Simulation summary

gas-phase reaction CH2CCHNCH2 → CH2NCHCCH + H by a collision-limit estimate on PBE0-D3(BJ) with Lindemann falloff (remark: not checked against measurements) → log10 of an upper bound on the rate constant in s⁻¹ (300 °C, in 100 Pa of N2) -14.2